{"compound": "MoTiC₂", "space_group": "R-3m", "system": "Nb_Mo defect, 1 in 7", "method": "WC", "mean density of states in a window of roughly ±0.4 eV centred on E_F [states/eV per atom]": 0.349}
{"compound": "IrRhZnSn", "space_group": "F-43m", "system": "(110) surface, 4.4 Å film", "method": "TM", "remark": "doubtful: it includes the strain energy of another functional's geometry", "surface energy γ [J/m2]": 1.80}
{"compound": "TiFe2Rh", "system": "(110) film, about 8 Å thick, with Mn for the outermost Fe", "method": "DFT-PBEsol", "remark": "doubtful", "mean NN distance [angstrom]": 2.501, "thickness between the outermost atoms [angstrom]": 6.486, "nearest-neighbour separation between a substitutional atom and the host film [angstrom]": 2.491}
{"compound": "Ga₄AuAgPt₂", "space_group": "Pm", "method": "DFT (r2SCAN)", "ρ [g/cm³]": 12.08, "mean NN distance [angstrom]": 2.535, "cell length a [angstrom]": 5.859, "cell parameter along the b axis [angstrom]": 3.515, "cell parameter along the c axis [angstrom]": 6.502, "β (conventional cell) [degrees]": 90.15}
{"compound": "MnFe2Ni", "space_group": "P3m1", "system": "neutral Fe-on-Ni antisite, 36-atom cell", "method": "DFT (r2SCAN)", "remark": "doubtful: the cells may differ in a second way, such as a distortion that only some of them made, so their differences needn't come from the stated change", "mean density of states in a window of roughly ±0.4 eV centred on E_F [states/eV per atom]": 0.829, "near-E_F spin polarization [%]": -61.20}
{"compound": "Zn₂HgSSe₂", "space_group": "I-4m2", "system": "neutral Hg_Se defect, 30-atom cell, from the pure elements", "method": "WC", "remark": "doubtful: it includes the strain energy of another functional's geometry", "defect formation enthalpy ΔH_f [eV]": 2.55}
{"compound": "NbRhAu", "space_group": "I4mm", "system": "(110) surface, 4.7 Å film", "method": "WC", "mean density of states in a window of roughly ±0.2 eV centred on E_F [states/eV per atom]": 0.821}
{"compound": "Pd₂Co₂Ti₃As₄", "space_group": "Pm", "system": "neutral V_As defect (next to 3 Co, 1 Pd and 4 Ti), 33-atom cell", "method": "DFT-PBEsol", "mean density of states in a window of roughly ±0.4 eV centred on E_F [states/eV per atom]": 0.721, "near-E_F spin polarization [%]": -6.41, "M_tot per cell [Bohr magnetons]": 2.155, "largest single-site spin moment (m_max) [Bohr magnetons]": 0.611}
{"compound": "Tl₄KBr₅", "space_group": "Immm", "system": "Cl_Br defect (site 1 of 3), 1 in 15", "method": "HSE12", "calculated maximum gap around the Fermi energy [eV]": 3.490, "calculated electronic gap between occupied and empty levels [eV]": 3.490}
{"compound": "ordered Zr₀.₂₅Ti₀.₇₅O₂", "space_group": "Pm", "method": "DFT (r2SCAN)", "median energy of optical excitations [eV]": 6.639, "enthalpy of mixing ΔH_mix from the Pnma end members TiO₂ and ZrO₂ [meV atom⁻¹]": 30.54}
{"compound": "Ni₅PdSe₈", "space_group": "I-4m2", "system": "neutral V_Ni defect (6-fold site), 28-atom cell, from the pure elements", "method": "DFT-PBEsol", "defect formation enthalpy ΔH_f [eV]": 1.76}
{"compound": "Co₂SrPAs(100) slab", "space_group": "I4mm", "system": "5.7 Å film", "method": "DFT (r2SCAN)", "mean density of states in a window of roughly ±0.2 eV centred on E_F [states/eV per atom]": 0.534, "near-E_F spin polarization [%]": -43.26, "largest single-site spin moment (m_max) [Bohr magnetons]": 0.938}
{"compound": "Pt₂Te(10-11) slab", "space_group": "P6₃/mmc", "system": "12.6 Å film", "method": "hybrid DFT (HSE06)", "work function [eV]": 5.04}
{"compound": "Pt₂ZrS₆", "space_group": "C2/m", "system": "freestanding sheet, 2 layers", "method": "vdW-DF3-opt2", "remark": "doubtful: the cells may differ in a second way, such as a distortion that only some of them made, so their differences needn't come from the stated change", "ionisation energy [eV]": 6.18}
{"compound": "CdGaSbSe", "space_group": "R3m", "system": "Te substituting for Sb, 1 in 13", "method": "r2SCAN+rVV10+SOC", "remark": "doubtful: it includes the strain energy of another functional's geometry", "substitution energy [eV]": 0.26}
{"compound": "ordered InP₀.₈Sb₀.₂(010) slab", "space_group": "Cm", "system": "6.4 Å film", "method": "DFT (r2SCAN)", "conduction band minimum below the vacuum level [eV]": 4.46}
{"compound": "Sn₂Sc₆Ge", "space_group": "P31m", "method": "BEEF-vdW", "mean density of states in a window of roughly ±0.4 eV centred on E_F [states/eV per atom]": 1.329}
{"compound": "ZrMoN", "space_group": "P4/nmm", "method": "MVS", "mean density of states in a window of roughly ±0.2 eV centred on E_F [states/eV per atom]": 0.404}
{"compound": "Hf2NiSi2", "space_group": "C2/m", "method": "r2SCAN+rVV10", "mean density of states in a window of roughly ±0.2 eV centred on E_F [states/eV per atom]": 0.507}
{"compound": "Ba2LaZrO6", "space_group": "C2/m", "system": "neutral Ba vacancy, 30-atom cell, from the pure elements", "method": "PET-MAD-S 1.6 (machine-learned potential)", "remark": "doubtful: the cells may differ in a second way, such as a distortion that only some of them made, so their differences needn't come from the stated change", "defect formation enthalpy ΔH_f [eV]": 7.93}
{"compound": "In₂IrLa(001) slab", "space_group": "Cmcm", "system": "12.2 Å film", "method": "r2SCAN+SOC", "work function [eV]": 3.90}
{"compound": "Al6AsP5", "space_group": "Cm", "method": "DFT-PBEsol", "ρ [g/cm³]": 2.599, "mean NN distance [angstrom]": 2.374, "cell length a [angstrom]": 6.742, "cell parameter along the b axis [angstrom]": 11.68, "cell parameter along the c axis [angstrom]": 6.742, "β (conventional cell) [degrees]": 109.5}
{"compound": "Mo₂Ti₂CN(010) slab", "space_group": "Imm2", "system": "6.3 Å film", "method": "DFT (r2SCAN)", "surface energy γ [J/m2]": 2.07}
{"compound": "AlCdLa₃S₇", "space_group": "P6₃", "system": "neutral Cdᵢ defect, 24-atom cell, from the pure elements", "method": "MACE-MPA-0 (machine-learned potential)", "defect formation enthalpy ΔH_f [eV]": 2.35}